First-principles data

Calculations on a freestanding sheet of Mo2S3Se (under an in-plane biaxial strain of +1%) with GFN1-xTB (tight binding) yield a ΔE vs. the undeformed cell of 2.030 meV/atom and an average in-plane stress (tensile positive) of 1.018 N/m.